Calculated properties

Within OFR2, trigonal barium strontium hafnium oxide (Ba<sub>2</sub>SrHf<sub>3</sub>O<sub>9</sub>) (space group P-3m1) is found to have a directional harmonic mean hole mass ⟨1/m<sub>h</sub>*⟩⁻¹ of 1.234 m₀. CaCd2ZnO4 (space group Imma) was studied in DFT (LDA) (remark: doubtful), where its directional harmonic mean hole mass ⟨1/m<sub>h</sub>*⟩⁻¹ equals 0.774 m₀. monoclinic Al<sub>3</sub>AsInSb<sub>3</sub> (space group Cm) was studied in DFT-PBEsol, where its directional harmonic mean hole mass ⟨1/m<sub>h</sub>*⟩⁻¹ equals 0.146 m₀, its VRH shear modulus G equals 28.56 GPa, its E<sub>Hill</sub> equals 72.95 GPa, its maximum zone-centre phonon frequency ω<sub>max</sub> of the modelled cell equals 334.9 cm-1, its mixing enthalpy with respect to I-42m In<sub>4</sub>AsSb<sub>3</sub> and I-42m Al<sub>4</sub>AsSb<sub>3</sub> equals 2.255 meV/atom and its Poisson's ratio (Voigt–Reuss–Hill average) equals 0.277. half-Heusler GeIrNb (space group F-43m) was studied in DFT (LDA) (remark: doubtful), where its directional harmonic mean hole mass ⟨1/m<sub>h</sub>*⟩⁻¹ equals 0.667 m₀. Within DFT (LDA), monoclinic BiF<sub>8</sub>HgSb (space group Cm) is found to have a directional harmonic mean hole mass ⟨1/m<sub>h</sub>*⟩⁻¹ of 1.835 m₀. orthorhombic lead cadmium sulfide (Pb<sub>2</sub>CdS<sub>3</sub>) (space group Cmcm) was studied in DFT-r2SCAN, where its directional harmonic mean hole mass ⟨1/m<sub>h</sub>*⟩⁻¹ equals 0.397 m₀. tetragonal Ag<sub>2</sub>CdO<sub>4</sub>Si (space group I-42m) was studied in N12 (remark: doubtful), where its directional harmonic mean hole mass ⟨1/m<sub>h</sub>*⟩⁻¹ equals 1.870 m₀. hexagonal C<sub>3</sub>FLa<sub>2</sub>NaO<sub>9</sub> (space group P-6m2) was studied in EV93 (remark: doubtful), where its directional harmonic mean hole mass ⟨1/m<sub>h</sub>*⟩⁻¹ equals 2.097 m₀. Within DFT-PBEsol, rhombohedral As<sub>3</sub>Ga<sub>7</sub>N<sub>3</sub>Sb (space group R3) (remark: doubtful: the gap is so narrow that the bands may be inverted) is found to have a directional harmonic mean hole mass ⟨1/m<sub>h</sub>*⟩⁻¹ of 0.854 m₀. Within DFT-PBEsol, monoclinic Br<sub>3</sub>ClFr<sub>2</sub>K<sub>2</sub> (space group Pm) (remark: doubtful) is found to have a directional harmonic mean hole mass ⟨1/m<sub>h</sub>*⟩⁻¹ of 1.532 m₀. Within rVV10, monoclinic O<sub>4</sub>S<sub>2</sub>Ti<sub>3</sub> (space group C2/m) is found to have a directional harmonic mean hole mass ⟨1/m<sub>h</sub>*⟩⁻¹ of 0.564 m₀, a VRH shear modulus G of 25.96 GPa, an E<sub>Hill</sub> of 66.13 GPa, a maximum zone-centre phonon frequency ω<sub>max</sub> of the modelled cell of 612.2 cm-1 and a Poisson's ratio (Voigt–Reuss–Hill average) of 0.274. Li2TiI6 (space group R-3) was studied in r2SCAN+D3(BJ), where its directional harmonic mean hole mass ⟨1/m<sub>h</sub>*⟩⁻¹ equals 0.600 m₀.